{"formula": "Im-3m Mo(100) on I4/mcm Ba3SiO5(001)", "xc": "r²SCAN+rVV10", "remark": "this method failed a lab check: work of separation", "ideal work of separation (W_sep) [J/m²]": 1.41}
{"formula": "cubic GaSb(110)/cubic Cs2PbCl6(110) interface", "xc": "r²SCAN+rVV10", "ideal work of separation (W_sep) [J/m²]": 0.819, "minimum distance across the interface d_min [Å]": 2.25, "dipole-induced potential shift at the interface [eV]": -1.08}
{"formula": "Im-3m Na(110) on P4132 Ta3Al2C(110)", "xc": "r²SCAN+rVV10", "ideal work of separation (W_sep) [J/m²]": 1.29, "minimum distance across the interface d_min [Å]": 2.76, "contact potential [eV]": -1.33}
{"formula": "body-centered cubic Nb(110)/tetragonal MgF2(110) interface", "xc": "r²SCAN+rVV10", "remark": "this method failed a lab check: work of separation", "ideal work of separation (W_sep) [J/m²]": 0.819}
{"formula": "CsCl-type HoMg(111)/rhombohedral AlF3(0001) interface", "xc": "r²SCAN+rVV10 with HSE06 band edges", "remark": "this method failed a lab check: a barrier's change between two metals on one substrate; 4f levels left out", "E_c − E_F at the interface [eV]": 1.92, "E_F − E_v at the interface [eV]": 8.83}
{"formula": "tetragonal Ba2SnO4(001)/cubic AlAs(110) interface", "xc": "r²SCAN+rVV10 with HSE06 band edges", "hole barrier from the film into the substrate [eV]": -2.03, "electron barrier from the substrate into the film [eV]": 0.408}
{"formula": "monoclinic AlNbO4(001)/cubic BaSnO3(100) interface", "xc": "r²SCAN+rVV10", "ideal work of separation (W_sep) [J/m²]": 1.17, "minimum distance across the interface d_min [Å]": 1.93, "dipole-induced potential shift at the interface [eV]": 0.661}
{"formula": "rhombohedral Bi2Te2Se(0001)/rhombohedral InGaZnO4(11-20) interface", "xc": "r²SCAN+rVV10", "ideal work of separation (W_sep) [J/m²]": 0.426, "minimum distance across the interface d_min [Å]": 3.02, "dipole-induced potential shift at the interface [eV]": -0.612}
{"formula": "face-centered cubic Al(100)/tetragonal Mo3B2(100) interface", "xc": "r²SCAN+rVV10", "ideal work of separation (W_sep) [J/m²]": 3.91, "minimum distance across the interface d_min [Å]": 2.19, "contact potential [eV]": -0.336}
{"formula": "R-3m SrSn2As2(0001) on P63/mmc WSe2(0001)", "xc": "r²SCAN+rVV10", "minimum distance across the interface d_min [Å]": 3.55, "dipole-induced potential shift at the interface [eV]": -0.0667}
{"formula": "CsCl-type HoMg(111)/trigonal SrZn2P2(0001) interface", "xc": "r²SCAN+rVV10", "minimum distance across the interface d_min [Å]": 2.60, "dipole-induced potential shift at the interface [eV]": -1.45}
{"formula": "rock salt-structured TaC(001) covered by Pb(001)", "xc": "r²SCAN+rVV10", "separation work [J/m²]": 0.970, "adhesion work (no more than twice the surface energy of the metal) [J/m²]": 0.933, "wetting angle [deg]": 0, "vertical distance across the interface [Å]": 2.80}